First-principles data

[DFT-PBEsol] diamond cubic silicon, pair made of the vacancy and a substitutional B dopant, at the energy minimum of the migration path (remark: a rival form or path lies close; the same calculation in r2SCAN missed its lab check): defect relaxation volume in charge state -1 at EF = E_VBM = -26.3 Å³, relaxation volume for q = -1, EF at the CBM = -23.3 Å³
[DFT-HSE06] alpha-alumina, pair made of an O vacancy and a substitutional Si impurity at the Al site, ground-state configuration in each charge state (remark: not checked against measurements): defect relaxation volume in charge state +1 at EF = E_VBM = -2.9 Å³, relaxation volume for q = +1, EF at the CBM = 5.3 Å³, biaxial strain coefficient of the formation energy ((001) plane, tensile strain positive) in charge state +1, Fermi energy at the valence-band maximum = 164 meV/%, minimum ∂E_form/∂ε over orientations, uniaxial tension along [100] with lateral relaxation, charge state +1, Fermi level at Ev = 37 meV/%, max. dE_f/dε over orientations (uniaxial stress ∥ [100], tensile ε > 0, q = +1, EF = E_VBM) = 73 meV/%
[DD-r2SCAN] diamond-cubic germanium, substitutional W dopant, ground-state configuration in each charge state (remark: the spin is unsure): defect relaxation volume in charge state -1 at EF = E_VBM = 4.5 Å³, relaxation volume for q = -1, EF at the CBM = -3.2 Å³, biaxial strain coefficient of the defect formation energy ((001) plane, tensile positive), lowest value over all orientations, charge state -1, Fermi energy at the valence-band edge = -37 meV/%, max. slope of formation energy vs. (001) biaxial tensile strain across orientational variants of the defect, q = -1, EF = VBM = -7 meV/%, minimum ∂E_form/∂ε over orientations, uniaxial tension along [110] with lateral relaxation, charge state -1, Fermi level at Ev = -18 meV/%, max. dE_f/dε over orientations (uniaxial stress ∥ [110], tensile ε > 0, q = -1, EF = E_VBM) = -4 meV/%
[DFT-r2SCAN] wurtzite aluminum nitride, substitutional C impurity at the N site, ground-state configuration in each charge state (remark: not checked against measurements): Ω_rel at q = 0 = 3.8 Å³, slope of the defect formation energy versus biaxial strain in the (001) plane (tensile positive) for charge state 0 = -131 meV/%, strain derivative of the defect formation energy for uniaxial stress along [100] (tensile strain positive), charge state 0, minimum over defect orientations = -53 meV/%, highest slope of formation energy vs. tensile strain among defect orientations, uniaxial stress along [100], charge 0 = -44 meV/%